DFT results

Q: What does PBE give for the (11-20) surface plane of trigonal SnGe2Se2Te [P3m1] (8.3-Å-thick slab)?
A: The mean NN distance is 2.677 Å, the distance between the top and bottom atomic planes of the slab is 6.528 Å and the min. internuclear distance is 2.555 Å.

Task: estimate the PET-OMat-S (machine-learned potential) result for ZrTi3Co4Sb4 [P-43m].
Answer: aggregate shear-wave velocity VS 3.140 km s⁻¹ and θD from the mean sound velocity 400.0 K

Task: estimate the PBEsol result for monoclinic TiVO4 [Pc].
Answer: V/N 10.0 A^3/atom

Task: estimate the BLYP result for V2CoNiGe2 [P-4m2].
Answer: magnetization M 0.16 Bohr magnetons per atom

Q: What does PBE give for the (110) surface plane of tetragonal MoGeSi [I4mm] (7.0-Å-thick slab)?
A: The work function Φ is 4.22 eV.

Task: estimate the PBE result for Na3ScCl6 [P21/c].
Answer: unit cell dimension a 6.785 Å, lattice constant b 7.206 Å and length of lattice vector c 12.13 Å

Q: What does PBE give for orthorhombic ScNbB2 [Pmn2_1]?
A: The V/N is 12.2 A^3/atom.

Task: estimate the r2SCAN+D3(BJ) result for ZrPtS2Se2 [Pm] (remark: doubtful).
Answer: average electron effective mass 0.54 m_e

Q: What does r2SCAN+SOC give for a slab cut parallel to the (10-10) plane of TiReSi (~8 Å thick, indexed on the ordered crystal's axes, outermost Re replaced by W)?
A: The density of states within about 0.2 eV of the Fermi energy is 0.786 states/eV per atom.

Task: estimate the r²SCAN result for a neutral H interstitial in InGaAl2Se6 [R3] (30-atom cell, from the pure elements).
Answer: E_f 1.39 eV

Q: What does PBEsol give for monoclinic TaAs2 (tantalum diarsenide) [C2/m]?
A: The V/N is 17.7 A^3/atom.

Task: estimate the WC result for orthorhombic HfMoAs2 [Imm2].
Answer: density of states within about 0.4 eV of the Fermi energy 0.278 states/eV per atom

Q: What does r2SCAN+rVV10 give for the (100) surface plane of orthorhombic ScTaRu2Si2 [Pmn2_1] (8.0-Å-thick slab) (remark: doubtful: it includes the strain energy of another functional's geometry)?
A: The surface energy σ is 2.80 J m-2.

Task: estimate the PET-MAD-S 1.6 (machine-learned potential) result for rhombohedral ordered K0.5Na0.5I [R-3m].
Answer: formation energy -1.72 eV per atom

Task: estimate the r2SCAN+rVV10 result for PbGeF4 [P21] (remark: doubtful: it relaxed to a cell whose proportions differ from the given one's by over 8%).
Answer: average electron effective mass 0.97 m_e

Task: estimate the PBE result for the (11-20) surface plane of hexagonal CdPb [P-6m2] (10.2-Å-thick slab) (remark: doubtful).
Answer: density of states within about 0.2 eV of the Fermi energy 0.430 states/eV per atom